DFT results

Ta$_{2}$Mo$_{4}$CN$_{5}$ (space group No. 156) / MACE-MPA-0 (machine-learned potential) / average volume per atom: 10.5 Å³ per atom